Computed values

In₂Te₅ (space group I4/m) by DFT-PBEsol (remark: doubtful) -> static dielectric constant ε_0 24.5